DFT results

We ran GGA-PBE on orthorhombic ZrSnHf$_{4}$O$_{12}$ in No. 23 (remark: doubtful) and found that its direction-averaged hole mass m$_{h}$ (harmonic mean) is 2.390 m₀.

When the hexagonal MoRu (11$\bar{2}$0) surface in No. 187 (8.2 Å film) is calculated with GGA-PBEsol, the mean nearest-neighbour (NN) spacing is 2.570 Å, the film thickness t from the outermost nuclear positions is 6.588 Å and the minimum distance between any two atoms is 2.536 Å.

When the B1 InN (001) surface (9.3 Å film) is calculated with r2SCAN+D4, the electron work function is 4.31 eV.

When monoclinic In$_{2}$GaAlAs$_{2}$N$_{2}$ in No. 6 is calculated with rSCAN, the D(E) averaged from about 0.4 eV below to about 0.4 eV above E$_{F}$ is 0.070 states/eV per atom.

We ran GGA-PBEsol on trigonal SrCdSnH$_{2}$ in No. 156 and found that its lattice parameter along the a axis is 4.752 Å, its length of lattice vector c is 4.692 Å, its volumetric mass density is 5.804 g cm⁻³, its mean nearest-neighbour (NN) spacing is 2.043 Å and its minimum distance between any two atoms is 1.849 Å.

When a sheet of GeSSe in P3m1 (2 layers) is calculated with r²SCAN (remark: doubtful), the electron affinity χ is 6.13 eV.

We ran PET-OMAD-S (machine-learned potential) on trigonal In$_{3}$NPSb in No. 156 and found that its polycrystalline shear modulus in the Voigt-Reuss-Hill approximation is 19.34 GPa, its polycrystalline Young's modulus (Hill) is 52.61 GPa, its elastic modulus C$_{11}$ is 85.40 GPa, its elastic modulus C$_{12}$ is 51.73 GPa, its elastic modulus C$_{13}$ is 42.61 GPa and its elastic modulus C$_{33}$ is 123.0 GPa.

We ran rev-vdW-DF2 on a sheet of monoclinic Mn$_{2}$P$_{2}$S$_{3}$Te$_{3}$ in No. 8 (2 layers) and found that its net spin moment is 0.87 μ_B/atom.

When cubic ordered Si$_{0.5}$Sn$_{0.375}$Ge$_{0.125}$ in No. 215 is calculated with GGA-PBEsol, the incompressibility is 65 GPa.

We ran SevenNet-0 (machine-learned potential) on a neutral Ni vacancy defect in monoclinic Ir$_{2}$NiSi$_{6}$ in No. 12 (36-atom cell, from the pure elements) and found that its defect formation enthalpy ΔH$_{f}$ is 1.67 eV.

We ran GGA-PBEsol on neutral Nb on the Ta site in orthorhombic ordered Ta$_{0.25}$Nb$_{0.75}$N in No. 25 (32-atom cell) and found that its D(E) averaged from about 0.4 eV below to about 0.4 eV above E$_{F}$ is 0.205 states/eV per atom.

We ran GGA-PBE on WCu5 in P6322 and found that its elastic modulus C$_{33}$ is 265.9 GPa, its elastic modulus C$_{44}$ is 30.01 GPa, its ν (Hill average) is 0.373, its polycrystalline longitudinal elastic wave velocity v$_{l}$ is 4.591 km/s, its polycrystalline shear wave velocity is 2.064 km/s and its θ$_{D}$ from elastic constants is 296.4 K.

When the (001) surface of MgGeO2 in Pnma (10.1 Å film) is calculated with LDA, the computed energy gap is 1.74 eV.

We ran GGA-PBEsol on the orthorhombic TiNiGe$_{2}$ (100) surface in No. 31 (7.8 Å film) and found that its mean nearest-neighbour (NN) spacing is 2.450 Å, its film thickness t from the outermost nuclear positions is 6.167 Å and its minimum distance between any two atoms is 2.340 Å.

When the monoclinic ordered Ge$_{0.75}$Sn$_{0.25}$ (010) surface in No. 11 (8.2 Å film, hydrogen-capped) is calculated with GGA-PBEsol, the z$_{max}$ − z$_{min}$ of the non-H nuclei in the slab is 6.655 Å and the d$_{min}$ (non-H atoms only) is 2.445 Å.

We ran AM05 on cubic TiSiO$_{4}$ in No. 216 (remark: doubtful) and found that its direction-averaged hole mass m$_{h}$ (harmonic mean) is 1.612 m₀.